Computed values

Formula, Case, Method, Remark, Length of the breaking Ir-H bond in the transition state [Å], "Transition-state imaginary-mode wavenumber with immobile slab atoms, sign dropped [cm^-1]", net Bader charge of the adsorbate at the transition state [e], "ZPE correction to E_a,fwd [eV]"
IrH(PF3)4* → Ir(PF3)4* + H* on Ir(111) precovered with 3.7 N/nm², 1.61 nm² cell, rev-vdW-DF2, "the barrier may be too low, as DFT didn't follow the whole path", 2.32, 497, 0.03, -0.06